Relaxed structures from a DFT study of In on B's site in Al7BN8 (Cm)

They can include metastable forms and reference structures, such as a clean host or a free molecule. Learned potentials proposed many of the starting structures, and made any amorphous part.

A periodic cell (Al42B5InN48, charge -4), relaxed in r2SCAN with forces of up to 0.18 eV/Å left:
96
Lattice="9.7657 0 0.0055 4.8829 -9.1373 0.0027 -0.0177 0 -10.5579" pbc="T T T"
N 7.996 -9.131 -10.483
Al 9.706 -6.124 -10.509
Al 4.885 -3.106 -10.535
N 7.998 -3.132 -10.476
Al 9.867 -3.072 -10.507
Al 0.009 -0.019 -10.53
Al 4.997 -0.044 -10.522
N 10.446 -7.651 -9.7
Al 12.284 -7.618 -9.72
Al 7.41 -7.529 -9.673
Al 2.488 -4.641 -9.687
N 5.507 -7.639 -9.617
N 5.531 -4.592 -9.601
N 10.384 -4.604 -9.635
Al 2.489 -1.555 -9.64
N 5.5 -1.591 -9.644
Al 7.359 -1.621 -9.611
N 10.36 -1.525 -9.589
Al 7.459 -4.702 -9.534
N 8.368 -6.42 -8.51
Al 4.871 -7.6 -7.851
Al 9.837 -7.49 -7.946
N 12.749 -7.492 -7.872
N 3.047 -4.771 -7.857
Al 9.709 -4.656 -7.877
N 3.145 -1.797 -7.932
Al 4.985 -1.56 -7.857
Al 4.952 -4.592 -7.836
N 7.8 -1.616 -7.758
Al 9.7 -1.612 -7.829
N 7.838 -4.2 -7.659
In 7.42 -8.966 -7.12
B 12.234 -6.101 -7.063
N 10.339 -9.092 -6.991
N 5.551 -6.115 -6.973
N 10.629 -6.077 -7.005
Al 7.394 -5.936 -7.017
Al 2.473 -3.209 -6.969
N 10.389 -3.105 -6.991
N 5.668 -3.04 -6.952
B 7.296 -2.976 -6.952
N 0.337 -0.056 -6.976
Al 12.251 -9.078 -6.938
N 12.752 -6.12 -5.593
N 8.03 -6.108 -5.275
Al 9.933 -6.105 -5.255
Al 9.775 -3.077 -5.25
N 7.872 -2.999 -5.327
Al 9.831 -9.134 -5.176
Al 4.836 -6.122 -5.225
N 3.094 -3.121 -5.207
Al 4.967 -3.062 -5.223
Al 9.753 -0.031 -5.185
N 12.774 -9.098 -5.147
N 3.099 -0.065 -4.999
N 5.507 -7.644 -4.357
N 5.517 -4.599 -4.366
Al 7.39 -4.589 -4.375
Al 7.389 -7.596 -4.309
N 10.415 -7.609 -4.306
Al 2.562 -4.725 -4.263
N 10.403 -4.57 -4.334
Al 2.486 -1.633 -4.251
N 10.357 -1.567 -4.314
N 5.497 -1.546 -4.301
Al 7.359 -1.495 -4.28
Al 12.32 -7.485 -4.224
Al 4.855 -7.594 -2.589
N 7.947 -4.707 -2.57
Al 4.86 -4.644 -2.605
Al 9.875 -4.598 -2.555
Al 9.874 -7.616 -2.538
N 7.941 -7.48 -2.512
Al 4.933 -1.595 -2.531
Al 9.821 -1.522 -2.527
N 12.755 -7.99 -2.371
N 2.988 -4.258 -2.412
N 3.024 -1.641 -2.426
N 7.916 -1.498 -2.45
Al 12.341 -6.113 -1.876
N 5.715 -6.113 -1.755
B 7.366 -6.106 -1.771
N 5.541 -9.122 -1.701
Al 7.383 -9.104 -1.681
N 10.459 -6.103 -1.682
N 5.537 -3.128 -1.703
Al 7.38 -3.148 -1.662
B 2.481 -3.014 -1.659
N 10.559 -3.031 -1.687
N 5.676 -0.075 -1.705
B 7.355 -0.109 -1.66
N 7.844 -6.088 -0.331
N 2.996 -3.056 -0.103
N 7.901 -0.1 -0.062
Al 5.045 -6.103 0.001
N 12.939 -6.113 -0.049

A periodic cell (Al105B14InN120, charge -4), relaxed in r2SCAN with forces of up to 0.13 eV/Å left:
240
Lattice="9.7746 -9.1373 5.2844 -9.7746 -9.1373 -5.2844 4.8652 -9.1373 -10.5552" pbc="T T T"
N -1.704 -20.031 -13.257
N -1.704 -16.519 -13.256
Al 0.061 -22.867 -13.145
Al -4.944 -16.689 -13.14
Al 0.061 -13.683 -13.145
N 0.85 -21.353 -12.283
In -2.377 -18.275 -12.259
N 0.593 -18.275 -12.27
N 0.85 -15.196 -12.284
Al -2.415 -15.12 -12.263
N -4.255 -15.227 -12.25
N 3.005 -21.328 -10.697
N 3.006 -15.222 -10.697
N -1.899 -12.178 -10.681
Al -0.013 -12.182 -10.571
N 3.112 -24.373 -10.548
Al 0.124 -21.318 -10.538
Al 0.089 -18.274 -10.457
N 3.1 -18.274 -10.514
Al -4.991 -15.235 -10.485
N -1.755 -15.241 -10.534
Al 0.124 -15.231 -10.538
N 3.112 -12.176 -10.548
Al 4.866 -9.138 -10.53
N -1.748 -18.274 -10.244
Al 2.491 -22.864 -9.674
N -4.247 -13.714 -9.662
N 0.609 -13.679 -9.658
Al 2.491 -13.685 -9.674
N 0.578 -10.675 -9.665
Al 2.449 -10.683 -9.68
N 5.486 -25.913 -9.608
N 5.505 -22.833 -9.633
N 0.666 -19.812 -9.608
Al 2.532 -19.794 -9.624
N 5.478 -19.833 -9.626
N -4.265 -16.751 -9.647
Al 2.532 -16.755 -9.623
N 0.666 -16.737 -9.608
N 5.478 -16.716 -9.626
Al -2.395 -13.733 -9.643
N 5.505 -13.716 -9.633
N 5.486 -10.637 -9.608
Al -2.408 -16.686 -9.535
N 3.035 -22.931 -7.873
Al 4.941 -22.854 -7.855
Al -4.91 -13.77 -7.907
Al 0.07 -13.721 -7.872
Al 4.941 -13.696 -7.856
N 3.035 -13.618 -7.873
N 2.954 -10.788 -7.869
Al -4.811 -10.683 -7.865
Al 4.83 -10.724 -7.856
Al 0.062 -10.639 -7.872
N 2.953 -7.487 -7.869
N 7.915 -22.642 -7.794
N 7.915 -19.922 -7.799
Al 0.083 -19.822 -7.836
Al 4.953 -19.793 -7.848
N 3.045 -19.68 -7.775
N 3.045 -16.869 -7.775
Al 4.953 -16.756 -7.848
Al 0.084 -16.727 -7.836
N 7.915 -16.627 -7.799
N 7.915 -13.908 -7.795
N -1.828 -13.833 -7.812
N -6.721 -10.729 -7.797
N -1.854 -10.534 -7.817
N -1.831 -16.593 -7.733
N 0.773 -12.182 -7.064
B 2.416 -12.157 -7.07
Al 2.51 -21.35 -6.959
N 0.669 -21.332 -6.982
N 5.701 -21.318 -7.016
B 7.346 -21.305 -7.017
N 10.433 -21.311 -7.002
N 0.826 -18.275 -7.01
B 2.464 -18.275 -6.979
N 5.539 -18.275 -6.998
Al 7.375 -18.275 -7
N 10.575 -18.275 -7.027
N -4.017 -15.232 -6.996
B -2.422 -15.239 -6.977
N 0.67 -15.217 -6.981
Al 2.511 -15.199 -6.959
N 5.701 -15.232 -7.016
B 7.346 -15.245 -7.018
N 10.433 -15.239 -7.002
Al 7.36 -12.294 -6.979
N -4.23 -12.219 -7.032
Al -2.391 -12.2 -7.001
N 5.519 -12.186 -6.966
B -7.301 -12.145 -6.983
N -4.05 -9.137 -7.028
B -2.42 -9.137 -7.012
N 0.663 -9.137 -7.006
N 5.278 -9.138 -7.005
Al 2.515 -9.138 -6.939
N 2.92 -12.164 -5.628
N 2.92 -6.111 -5.628
N 2.976 -18.275 -5.397
N 12.735 -18.275 -5.418
N -1.873 -15.219 -5.364
N 7.875 -15.234 -5.397
N -6.773 -12.172 -5.411
N -1.85 -9.137 -5.426
Al 5.004 -21.328 -5.255
Al 0.134 -18.274 -5.251
Al 4.873 -18.274 -5.279
N 7.999 -18.274 -5.268
Al 9.867 -18.274 -5.279
Al 0.031 -15.208 -5.254
Al 5.003 -15.221 -5.255
Al 9.762 -15.229 -5.287
Al -4.87 -12.185 -5.311
N -1.73 -12.194 -5.279
Al 0.163 -12.188 -5.272
N 8.019 -12.171 -5.25
Al -4.728 -9.138 -5.269
Al 0.071 -9.137 -5.264
Al 0.163 -6.086 -5.271
N 3.133 -21.371 -5.228
N 3.133 -15.178 -5.228
Al 4.783 -12.177 -5.2
N -6.625 -9.138 -5.225
N 3.027 -9.137 -5.154
Al 4.871 -9.137 -5.187
N 0.623 -19.819 -4.35
N 5.494 -19.77 -4.366
Al 7.371 -19.769 -4.372
Al -2.384 -16.778 -4.377
N 5.494 -16.779 -4.366
Al 7.372 -16.779 -4.371
N 0.624 -16.73 -4.35
N 10.352 -16.737 -4.381
Al 12.224 -16.729 -4.396
N -4.262 -13.675 -4.36
Al -2.37 -13.668 -4.368
N 0.646 -13.717 -4.353
N 5.527 -13.698 -4.378
Al 7.379 -13.679 -4.358
N 10.383 -13.733 -4.373
Al -7.268 -10.685 -4.415
N -4.198 -10.686 -4.405
Al -2.324 -10.686 -4.401
N 5.51 -10.661 -4.363
Al -7.267 -7.59 -4.415
N -4.198 -7.59 -4.405
Al -2.324 -7.588 -4.401
N 0.646 -4.557 -4.353
Al 2.51 -19.858 -4.349
Al 2.51 -16.692 -4.349
Al 2.573 -13.579 -4.285
Al 2.53 -10.751 -4.255
N 0.605 -10.654 -4.342
Al 7.367 -10.725 -4.251
N 0.605 -7.62 -4.342
Al 2.53 -7.524 -4.255
Al 2.572 -4.696 -4.285
Al 0.075 -16.774 -2.574
Al 9.837 -16.773 -2.588
Al 4.963 -16.729 -2.58
Al 0.12 -13.708 -2.581
Al 9.844 -13.691 -2.587
Al 4.865 -13.642 -2.623
Al -4.704 -10.722 -2.63
Al 0.094 -10.678 -2.563
Al 4.849 -10.703 -2.594
Al -4.704 -7.554 -2.63
Al 0.094 -7.596 -2.563
Al 4.849 -7.571 -2.594
Al 0.12 -4.567 -2.58
N -1.846 -16.888 -2.532
N 7.921 -16.877 -2.532
N 3.054 -16.683 -2.513
N -1.819 -13.583 -2.528
N 7.946 -13.578 -2.528
N -1.85 -10.786 -2.527
N -1.85 -7.489 -2.527
N -1.819 -4.691 -2.527
N 2.984 -14.039 -2.42
N 7.943 -10.818 -2.448
N 2.965 -10.399 -2.366
N 2.965 -7.876 -2.367
N 2.984 -4.235 -2.421
Al 2.578 -12.206 -1.869
Al 2.579 -6.068 -1.87
B 12.191 -15.255 -1.785
N 10.548 -15.23 -1.779
N 0.662 -18.275 -1.691
Al 2.511 -18.274 -1.691
N 0.789 -15.268 -1.715
B 2.473 -15.267 -1.698
Al -2.364 -15.229 -1.725
N 5.544 -15.193 -1.747
Al 7.384 -15.211 -1.716
B -2.395 -12.203 -1.72
N 0.691 -12.199 -1.722
N 5.757 -12.18 -1.712
B 7.352 -12.172 -1.693
Al -2.377 -9.137 -1.702
N 0.747 -9.137 -1.698
B 2.452 -9.137 -1.672
N 5.515 -9.137 -1.745
Al 7.35 -9.137 -1.694
B -2.395 -6.071 -1.72
N 0.691 -6.076 -1.722
Al -2.364 -3.045 -1.725
N 0.789 -3.006 -1.715
N 3.002 -15.24 -0.126
N 7.902 -12.192 -0.079
Al 0.124 -15.237 0.028
Al 4.905 -15.227 -0.026
N 8.044 -15.217 0.006
Al 0.044 -12.198 -0.015
N 3.147 -12.191 -0.023
Al 5.019 -12.186 0.009
Al 9.805 -12.203 0.03
Al 0.124 -9.137 0.038
N 2.981 -9.137 -0.003
Al 4.87 -9.137 -0.019
N 8.028 -9.137 0.028
Al 0.045 -6.077 -0.015
N 3.148 -6.084 -0.023
Al 5.019 -6.089 0.009
Al 0.124 -3.038 0.027
Al 2.52 -13.67 0.878
N 5.512 -13.737 0.925
Al 7.404 -13.744 0.917
Al 2.506 -10.71 0.897
N 5.513 -10.637 0.914
Al 7.391 -10.633 0.907
Al 2.506 -7.564 0.897
N 5.513 -7.638 0.914
Al 2.52 -4.604 0.877
Al 4.965 -10.67 2.682
Al 9.849 -10.638 2.71
Al 4.965 -7.605 2.682
N 7.929 -10.523 2.752
B 7.352 -9.137 3.542

A periodic cell (Al105B14InN120, charge -4), relaxed in r2SCAN:
240
Lattice="9.7746 -9.1373 5.2844 -9.7746 -9.1373 -5.2844 4.8652 -9.1373 -10.5552" pbc="T T T"
Al -4.899 -18.259 -15.822
N -1.393 -15.536 -13.811
N -1.722 -20.071 -13.266
Al -4.917 -16.697 -13.154
Al -0.058 -13.764 -13.169
Al 0.038 -22.859 -13.148
In -2.376 -18.096 -12.414
N 0.832 -21.341 -12.29
N 0.564 -18.234 -12.301
N -4.239 -15.221 -12.269
N 0.893 -15.199 -12.27
Al -2.392 -15.04 -12.313
N 2.99 -21.33 -10.695
N 3.018 -15.221 -10.67
N 3.124 -24.361 -10.568
N -1.754 -15.232 -10.563
Al 0.13 -15.227 -10.551
Al -0.035 -12.185 -10.578
N -1.925 -12.134 -10.618
Al 4.895 -21.357 -10.536
Al 0.101 -21.316 -10.548
Al 0.023 -18.269 -10.497
N 3.097 -18.28 -10.542
Al -4.969 -15.237 -10.525
N 3.106 -12.179 -10.544
N -1.808 -18.3 -10.265
Al 2.481 -22.868 -9.673
N -4.287 -16.753 -9.653
Al 2.51 -16.768 -9.652
N -4.275 -13.718 -9.66
Al -2.41 -13.725 -9.655
Al 2.487 -13.678 -9.659
N 0.579 -10.68 -9.657
Al 2.448 -10.695 -9.664
N 5.498 -25.891 -9.633
N 5.528 -22.849 -9.622
N 0.635 -19.802 -9.632
Al 2.5 -19.786 -9.647
N 5.461 -19.84 -9.616
Al -2.418 -16.697 -9.583
N 0.645 -16.748 -9.627
N 5.482 -16.736 -9.645
N 0.606 -13.675 -9.646
N 5.495 -13.722 -9.646
N 5.474 -10.632 -9.621
N 3.032 -22.924 -7.869
Al 4.955 -22.834 -7.852
Al 0.057 -19.824 -7.86
Al 9.816 -19.824 -7.858
Al 4.943 -16.761 -7.868
Al 0.06 -16.733 -7.865
Al 9.819 -16.747 -7.869
Al -4.919 -13.757 -7.898
Al 0.054 -13.72 -7.874
Al 4.938 -13.71 -7.874
Al -4.835 -10.671 -7.86
Al 4.829 -10.726 -7.87
Al 0.073 -10.638 -7.865
N 2.964 -7.456 -7.882
Al 4.921 -19.773 -7.839
N 7.904 -19.844 -7.774
N 3.012 -19.665 -7.793
N 3.033 -16.878 -7.81
N -1.85 -16.582 -7.758
N 7.903 -16.623 -7.816
N 7.897 -13.924 -7.805
N -1.846 -13.828 -7.813
N 3.022 -13.597 -7.821
N 2.941 -10.84 -7.819
N -6.74 -10.701 -7.806
N -1.848 -10.522 -7.797
N 7.836 -22.444 -7.674
N 10.4 -21.35 -7.013
N 0.652 -21.327 -6.994
Al 2.497 -21.341 -6.965
N 5.645 -21.268 -6.986
B 7.311 -21.227 -6.97
N 0.799 -18.279 -7.029
B 2.44 -18.293 -7.007
N 5.518 -18.257 -6.989
N 10.571 -18.28 -7.021
Al 7.358 -18.239 -6.981
N -4.039 -15.23 -7.005
B -2.443 -15.236 -6.993
N 0.651 -15.225 -6.998
Al 2.489 -15.233 -7.002
N 5.685 -15.237 -7.025
B 7.335 -15.245 -7.039
N 10.416 -15.234 -7.005
Al 7.363 -12.295 -6.996
N -4.248 -12.209 -7.033
Al -2.412 -12.19 -7.009
N 0.788 -12.191 -7.026
B 2.411 -12.165 -7.023
N 5.516 -12.202 -6.998
B -7.317 -12.143 -6.991
N 5.167 -9.167 -7
N -4.054 -9.139 -7.032
B -2.416 -9.138 -7.003
N 0.688 -9.132 -7.013
Al 2.562 -9.11 -6.961
N 2.934 -6.093 -5.621
N 2.96 -18.288 -5.423
N 12.739 -18.278 -5.405
N -1.909 -15.223 -5.376
N 7.85 -15.232 -5.395
N -6.798 -12.159 -5.428
N 2.952 -12.165 -5.421
N -1.845 -9.143 -5.428
Al 0.11 -18.286 -5.271
Al 4.859 -18.27 -5.273
N 7.992 -18.258 -5.252
Al 9.864 -18.275 -5.27
Al -0.019 -15.23 -5.285
N 3.121 -15.231 -5.279
Al 4.999 -15.228 -5.266
Al 9.744 -15.225 -5.289
Al -4.899 -12.178 -5.311
N -1.762 -12.195 -5.281
Al 0.108 -12.188 -5.273
Al 4.853 -12.18 -5.279
N 7.992 -12.19 -5.251
Al -4.729 -9.135 -5.272
Al 0.059 -9.124 -5.284
Al 0.156 -6.081 -5.272
N 3.109 -21.358 -5.228
Al 4.978 -21.313 -5.24
N -6.62 -9.101 -5.239
N 3.01 -9.095 -5.16
Al 4.865 -9.144 -5.197
Al 2.488 -19.852 -4.351
N 0.601 -19.818 -4.356
N 5.478 -19.756 -4.351
Al -2.407 -16.787 -4.381
N 5.487 -16.768 -4.36
Al 7.366 -16.774 -4.357
N 0.599 -16.736 -4.381
Al 2.481 -16.735 -4.4
N 10.355 -16.726 -4.386
Al 12.233 -16.714 -4.406
N -4.295 -13.679 -4.369
Al -2.413 -13.669 -4.38
N 0.605 -13.73 -4.381
Al 2.483 -13.724 -4.404
N 5.483 -13.683 -4.36
Al 7.362 -13.685 -4.356
N 10.367 -13.728 -4.374
Al -7.268 -10.655 -4.407
N -4.217 -10.69 -4.411
Al -2.353 -10.681 -4.403
N -4.156 -7.623 -4.42
Al -2.314 -7.591 -4.39
N 0.608 -7.62 -4.352
Al -7.239 -7.511 -4.424
N 0.636 -4.55 -4.36
Al 7.359 -19.744 -4.342
N 0.575 -10.656 -4.345
N 5.461 -10.695 -4.342
Al 7.347 -10.73 -4.277
Al 2.453 -10.624 -4.32
Al 2.528 -7.496 -4.258
Al 2.553 -4.677 -4.298
Al -4.79 -7.47 -2.684
Al 0.059 -16.766 -2.6
Al 9.848 -16.764 -2.59
Al 4.949 -16.734 -2.574
N 3.032 -16.637 -2.591
N 3.028 -13.825 -2.594
Al 0.058 -13.697 -2.606
Al 4.944 -13.725 -2.571
Al 9.824 -13.689 -2.589
Al -4.751 -10.699 -2.634
Al 0.045 -10.694 -2.563
Al 4.922 -10.654 -2.559
Al 0.107 -7.615 -2.571
Al 4.839 -7.569 -2.604
Al 0.117 -4.575 -2.584
N -1.858 -16.886 -2.542
N 7.925 -16.871 -2.524
N -1.853 -13.578 -2.546
N 7.908 -13.582 -2.518
N -1.873 -10.783 -2.53
N 7.91 -10.832 -2.459
N 3.018 -10.632 -2.49
N -1.818 -7.497 -2.521
N -1.808 -4.691 -2.523
N 2.967 -7.974 -2.391
N 2.977 -4.233 -2.443
Al 2.581 -6.098 -1.904
N 0.778 -15.228 -1.795
B 2.457 -15.212 -1.804
N 10.547 -15.217 -1.777
B 12.201 -15.228 -1.792
N 0.655 -18.256 -1.707
Al 2.505 -18.228 -1.699
Al -2.38 -15.23 -1.731
N 5.531 -15.229 -1.693
Al 7.372 -15.229 -1.684
B -2.427 -12.195 -1.723
N 0.647 -12.21 -1.711
Al 2.494 -12.249 -1.674
N 5.697 -12.188 -1.724
B 7.338 -12.181 -1.692
N 0.779 -9.19 -1.715
B 2.439 -9.212 -1.681
Al -2.418 -9.116 -1.721
N 5.521 -9.118 -1.733
Al 7.358 -9.126 -1.714
B -2.398 -6.067 -1.71
N 0.701 -6.093 -1.735
Al -2.398 -3.064 -1.722
N 0.786 -3.007 -1.728
N 2.936 -15.216 -0.368
N 7.881 -12.193 -0.097
N 2.967 -9.203 -0.061
N 3.13 -6.1 -0.05
Al 0.154 -15.221 -0.006
N 8.05 -15.214 0.019
Al 5.003 -12.199 0.032
Al 9.787 -12.202 0.018
Al 0.118 -9.158 0.025
Al 4.862 -9.149 -0.011
N 8.007 -9.14 0.016
Al 0.048 -6.088 -0.027
Al 4.998 -6.095 0.001
Al 0.121 -3.035 0.014
Al 4.814 -15.249 0.069
N 3.128 -12.245 0.063
N 5.519 -13.723 0.918
Al 7.385 -13.747 0.928
N 5.499 -10.639 0.917
Al 7.377 -10.637 0.909
Al 2.503 -7.591 0.865
N 5.488 -7.645 0.912
Al 2.514 -4.605 0.86
Al 2.588 -13.813 1.001
Al 2.489 -10.741 0.951
Al 9.838 -10.634 2.711
N 7.918 -10.53 2.757
B 7.338 -9.15 3.55

A periodic cell (Al42B5InN48, charge -3, atomic moments summing to 0.4 μB), relaxed in r2SCAN with forces of up to 0.15 eV/Å left:
96
Lattice="9.7657 0 0.0055 4.8829 -9.1373 0.0027 -0.0177 0 -10.5579" pbc="T T T"
N 8.006 -9.134 -10.491
Al 5.03 -6.102 -10.548
Al 9.685 -6.127 -10.476
Al 4.887 -3.1 -10.533
N 8.008 -3.123 -10.487
Al 9.878 -3.079 -10.508
Al 0.015 -0.023 -10.526
Al 5.008 -0.037 -10.523
N 10.456 -7.652 -9.692
Al 12.289 -7.617 -9.688
Al 7.411 -7.536 -9.667
Al 2.489 -4.641 -9.654
Al 2.495 -1.562 -9.659
N 5.507 -1.586 -9.653
N 5.505 -7.642 -9.618
N 5.525 -4.585 -9.603
N 10.389 -4.604 -9.625
Al 7.365 -1.612 -9.626
N 10.366 -1.53 -9.595
Al 7.452 -4.685 -9.543
N 8.392 -6.424 -8.515
N 3.15 -1.806 -7.953
Al 4.875 -7.607 -7.851
Al 9.853 -7.493 -7.938
Al 9.709 -4.659 -7.873
Al 4.988 -1.561 -7.867
N 12.751 -7.484 -7.834
N 3.05 -4.781 -7.817
Al 4.955 -4.588 -7.836
N 7.8 -1.618 -7.771
Al 9.701 -1.616 -7.835
N 7.836 -4.202 -7.668
In 7.418 -8.974 -7.134
N 10.337 -9.096 -6.989
N 5.557 -6.117 -6.986
N 10.639 -6.079 -6.982
B 12.232 -6.102 -7.029
Al 7.402 -5.939 -7.032
Al 2.468 -3.196 -6.977
N 10.386 -3.106 -6.99
N 5.668 -3.04 -6.955
B 7.29 -2.978 -6.965
N 0.336 -0.061 -6.977
Al 12.247 -9.094 -6.944
N 12.768 -6.117 -5.495
Al 4.871 -6.121 -5.255
N 8.018 -6.109 -5.279
Al 9.913 -6.105 -5.25
Al 9.762 -3.072 -5.256
N 7.865 -3.005 -5.33
N 12.774 -9.118 -5.157
N 3.092 -3.098 -5.218
Al 4.967 -3.057 -5.229
Al 4.934 -0.002 -5.184
Al 9.755 -0.035 -5.189
N 3.088 -0.057 -5.003
N 5.489 -7.635 -4.351
N 5.501 -4.606 -4.363
Al 7.383 -4.589 -4.382
Al 7.38 -7.593 -4.313
N 10.401 -7.611 -4.303
Al 12.283 -7.553 -4.263
Al 2.524 -4.651 -4.306
N 10.39 -4.567 -4.332
Al 2.48 -1.62 -4.258
N 10.355 -1.568 -4.315
N 5.495 -1.545 -4.303
Al 7.355 -1.506 -4.286
Al 4.906 -7.629 -2.572
N 7.932 -4.7 -2.572
Al 4.91 -4.608 -2.591
Al 9.853 -4.605 -2.552
Al 9.85 -7.609 -2.535
N 7.925 -7.481 -2.513
N 3.016 -4.349 -2.455
Al 4.942 -1.58 -2.535
N 7.922 -1.463 -2.455
Al 9.831 -1.534 -2.53
N 12.783 -7.901 -2.41
N 3.03 -1.675 -2.434
N 5.691 -6.112 -1.762
B 7.353 -6.104 -1.769
Al 12.298 -6.114 -1.774
Al 7.393 -9.123 -1.681
N 10.438 -6.103 -1.666
B 2.481 -3.051 -1.671
N 5.547 -3.106 -1.7
Al 7.389 -3.124 -1.665
N 10.574 -3.054 -1.698
N 5.691 -0.051 -1.715
B 7.359 -0.073 -1.673
N 0.669 -0.005 -1.699
N 7.824 -6.085 -0.327
N 2.998 -3.081 -0.123
N 7.907 -0.075 -0.081
N 12.939 -6.112 -0.011
